Simulation summary

MACE-MPA-0 (machine-learned potential) run on triclinic RbTlSiSe3 (#1) finished: GH = 3.24 GPa, polycrystalline Young's modulus (Hill) = 8.81 GPa, highest Γ-point phonon frequency of the simulation cell = 439.1 cm-1, polycrystalline Poisson's ratio ν (Hill average) = 0.362, polycrystalline P-wave velocity = 1.825 km/s, aggregate shear-wave velocity VS = 0.849 km/s
SevenNet-l3i5 (machine-learned potential) run on monoclinic Mg4Pd6SbAs (#12) finished: GH = 15.61 GPa, polycrystalline Young's modulus (Hill) = 44.19 GPa, highest Γ-point phonon frequency of the simulation cell = 266.9 cm-1, polycrystalline Poisson's ratio ν (Hill average) = 0.415, polycrystalline P-wave velocity = 3.718 km/s, aggregate shear-wave velocity VS = 1.414 km/s
DFT-PBEsol run on hexagonal In5C3N (#186) finished: GH = 52.60 GPa, polycrystalline Young's modulus (Hill) = 136.3 GPa, elastic stiffness coefficient c11 = 194.9 GPa, elastic stiffness coefficient c12 = 98.94 GPa, elastic stiffness coefficient c13 = 59.92 GPa, elastic stiffness coefficient c33 = 178.7 GPa
DFT-PBEsol run on monoclinic In2AlGaN3Sb (#8) finished: GH = 25.22 GPa, polycrystalline Young's modulus (Hill) = 63.80 GPa, polycrystalline Poisson's ratio ν (Hill average) = 0.265, polycrystalline P-wave velocity = 3.732 km/s, aggregate shear-wave velocity VS = 2.112 km/s, Debye temperature from elastic wave velocities = 266.9 K
PET-OMAD-S (machine-learned potential) run on rhombohedral Mg4ZnS3Se2 (#160) finished: GH = 17.43 GPa, polycrystalline Young's modulus (Hill) = 47.25 GPa, elastic stiffness coefficient c11 = 84.34 GPa, elastic stiffness coefficient c12 = 42.76 GPa, elastic stiffness coefficient c13 = 36.71 GPa, elastic stiffness coefficient c33 = 89.80 GPa
PET-MAD-S 1.6 (machine-learned potential) run on monoclinic Li2ScYSe4 (#10) finished: GH = 29.12 GPa, polycrystalline Young's modulus (Hill) = 71.34 GPa, polycrystalline Poisson's ratio ν (Hill average) = 0.225, polycrystalline P-wave velocity = 4.316 km/s, aggregate shear-wave velocity VS = 2.571 km/s, Debye temperature from elastic wave velocities = 303.1 K
PET-OMAD-S (machine-learned potential) run on hexagonal Ca2Cu2SbAs (#187) finished: GH = 38.95 GPa, polycrystalline Young's modulus (Hill) = 96.06 GPa, elastic stiffness coefficient c11 = 152.5 GPa, elastic stiffness coefficient c12 = 47.91 GPa, elastic stiffness coefficient c13 = 31.34 GPa, elastic stiffness coefficient c33 = 65.48 GPa
SevenNet-l3i5 (machine-learned potential) run on orthorhombic Ta2TiCN2 (#40) finished: GH = 107.0 GPa, polycrystalline Young's modulus (Hill) = 281.7 GPa, polycrystalline Poisson's ratio ν (Hill average) = 0.317, polycrystalline P-wave velocity = 6.041 km/s, aggregate shear-wave velocity VS = 3.127 km/s, Debye temperature from elastic wave velocities = 463.3 K
PET-OMat-S (machine-learned potential) run on trigonal Fe2Ga3 (#164) finished: GH = 43.80 GPa, polycrystalline Young's modulus (Hill) = 114.9 GPa, elastic stiffness coefficient c11 = 153.6 GPa, elastic stiffness coefficient c12 = 87.55 GPa, elastic stiffness coefficient c13 = 45.15 GPa, elastic stiffness coefficient c33 = 261.7 GPa
DFT-r2SCAN run on GaN (P42/mnm) finished: GH = 89.02 GPa, polycrystalline Young's modulus (Hill) = 230.1 GPa, energy relative to wurtzite = 56.54 meV/atom, polycrystalline Poisson's ratio ν (Hill average) = 0.293, Vickers hardness HV from an empirical formula = 13.44 GPa; vs experiment: GaN (P63mc): shear modulus = 118 GPa, Young's modulus = 294 GPa, Poisson's ratio = 0.18 (single crystal, 298 K); GaN (wurtzite, P63mc): microindentation hardness = 10.2 GPa
PET-MAD-S 1.6+D3(BJ) (machine-learned potential) run on rhombohedral PdPbF6 (#148) finished: GH = 9.20 GPa, polycrystalline Young's modulus (Hill) = 24.89 GPa, elastic stiffness coefficient c11 = 43.32 GPa, elastic stiffness coefficient c12 = 21.50 GPa, elastic stiffness coefficient c13 = 20.76 GPa, elastic stiffness coefficient c33 = 40.21 GPa
Stillinger-Weber (force field) run on trigonal CdZn5S3Se3 (#156) finished: GH = 34.63 GPa, polycrystalline Young's modulus (Hill) = 89.91 GPa, elastic stiffness coefficient c11 = 118.2 GPa, elastic stiffness coefficient c12 = 50.09 GPa, elastic stiffness coefficient c13 = 49.26 GPa, elastic stiffness coefficient c33 = 135.2 GPa
PET-MAD-S 1.6 (machine-learned potential) run on tetragonal Cs2SeI4 (#139) finished: GH = 4.73 GPa, polycrystalline Young's modulus (Hill) = 11.80 GPa, elastic stiffness coefficient c11 = 12.67 GPa, elastic stiffness coefficient c12 = 4.40 GPa, elastic stiffness coefficient c13 = 5.81 GPa, elastic stiffness coefficient c33 = 12.58 GPa
PET-OMat-S (machine-learned potential) run on Ruddlesden–Popper Ba3Hf2S7 (#139) finished: GH = 32.88 GPa, polycrystalline Young's modulus (Hill) = 83.84 GPa, elastic stiffness coefficient c11 = 127.7 GPa, elastic stiffness coefficient c12 = 28.68 GPa, elastic stiffness coefficient c13 = 33.65 GPa, elastic stiffness coefficient c33 = 112.3 GPa
PET-OMat-S (machine-learned potential) run on Sc2ZrPdCu2Al3 (Amm2) finished: GH = 41.40 GPa, polycrystalline Young's modulus (Hill) = 109.7 GPa, polycrystalline Poisson's ratio ν (Hill average) = 0.325, polycrystalline P-wave velocity = 5.478 km/s, aggregate shear-wave velocity VS = 2.790 km/s, Debye temperature from elastic wave velocities = 360.6 K
SevenNet-0 (machine-learned potential) run on Ca2LaTaO6 (C2/m) finished: GH = 48.13 GPa, polycrystalline Young's modulus (Hill) = 127.8 GPa, polycrystalline Poisson's ratio ν (Hill average) = 0.328, polycrystalline P-wave velocity = 5.763 km/s, aggregate shear-wave velocity VS = 2.918 km/s, Debye temperature from elastic wave velocities = 398.7 K
PET-OMat-S (machine-learned potential) run on hexagonal PtPd5 (#187) finished: GH = 37.47 GPa, polycrystalline Young's modulus (Hill) = 104.9 GPa, elastic stiffness coefficient c11 = 242.4 GPa, elastic stiffness coefficient c12 = 162.6 GPa, elastic stiffness coefficient c13 = 124.2 GPa, elastic stiffness coefficient c33 = 259.9 GPa
SevenNet-0+D3(BJ) (machine-learned potential) run on Rb2AuCl (R-3m) (remark: doubtful: it relaxed to a cell whose proportions differ from the given one's by over 8%) finished: GH = 9.97 GPa, polycrystalline Young's modulus (Hill) = 25.23 GPa, elastic stiffness coefficient c11 = 25.45 GPa, elastic stiffness coefficient c12 = 8.76 GPa, elastic stiffness coefficient c13 = 16.49 GPa, elastic stiffness coefficient c33 = 34.65 GPa
PET-OMat-S (machine-learned potential) run on cubic MoFeCoPb (#216) finished: GH = 31.07 GPa, polycrystalline Young's modulus (Hill) = 87.02 GPa, elastic stiffness coefficient c11 = 165.0 GPa, elastic stiffness coefficient c12 = 135.9 GPa, elastic stiffness coefficient c44 = 51.36 GPa, polycrystalline Poisson's ratio ν (Hill average) = 0.400
PET-OMAD-S (machine-learned potential) run on cubic Sc3ZrO (#221) finished: GH = 31.64 GPa, polycrystalline Young's modulus (Hill) = 84.52 GPa, elastic stiffness coefficient c11 = 103.0 GPa, elastic stiffness coefficient c12 = 77.19 GPa, elastic stiffness coefficient c44 = 56.69 GPa, polycrystalline Poisson's ratio ν (Hill average) = 0.336
optB88-vdW run on GaSBr (Pmn21) finished: GH = 15.18 GPa, polycrystalline Young's modulus (Hill) = 36.72 GPa, polycrystalline Poisson's ratio ν (Hill average) = 0.210
PET-OMat-S (machine-learned potential) run on tetragonal BaAgIn6 (#123) finished: GH = 14.60 GPa, polycrystalline Young's modulus (Hill) = 38.54 GPa, elastic stiffness coefficient c11 = 51.41 GPa, elastic stiffness coefficient c12 = 21.40 GPa, elastic stiffness coefficient c13 = 30.65 GPa, elastic stiffness coefficient c33 = 55.13 GPa
DFT-PBEsol run on monoclinic Ca4Cl5F3 (#6) finished: GH = 13.56 GPa, polycrystalline Young's modulus (Hill) = 35.70 GPa, highest Γ-point phonon frequency of the simulation cell = 358.5 cm-1, polycrystalline Poisson's ratio ν (Hill average) = 0.317, polycrystalline P-wave velocity = 4.216 km/s, aggregate shear-wave velocity VS = 2.183 km/s
DFT-PBEsol run on monoclinic ordered GeS0.6Se0.4 (#12) finished: GH = 49.56 GPa, polycrystalline Young's modulus (Hill) = 119.9 GPa, polycrystalline Poisson's ratio ν (Hill average) = 0.210, polycrystalline P-wave velocity = 5.132 km/s, aggregate shear-wave velocity VS = 3.110 km/s, Debye temperature from elastic wave velocities = 376.9 K